Compound	Functional	Remark	ΔE of dissociation at 0 K [eV]
unimolecular decomposition SiF<sub>2</sub>Cl<sub>2</sub>⁻ → F + SiFCl<sub>2</sub>⁻ in vacuum	ωB97M-V//ωB97X-D3(BJ)	not checked against measurements	4.31